[r²SCAN] ScInSe3 (P21/m): polycrystalline shear wave velocity = 1.673 km/s, Θ_D (elastic) = 183.3 K
[MACE-MPA-0 (machine-learned potential)] NaKTl2Br4 (Cmmm): polycrystalline shear wave velocity = 1.224 km/s, Θ_D (elastic) = 123.4 K